Calculated properties

vacant As site near the interface of Al₂O₃ with As-terminated GaAs(001), 0.7 Å inside the GaAs from interface 1, where its top As-terminated (001) surface meets Al₂O₃ by HISS (remark: one site in one model; one charge is only metastable; includes a wider rearrangement of the stack; the defect moves or rebonds away from this site; the carrier is trapped on other atoms nearby; the same calculation in HSE06 missed its lab check) => transition level above valence band of GaAs (-1/-2) 1.83 eV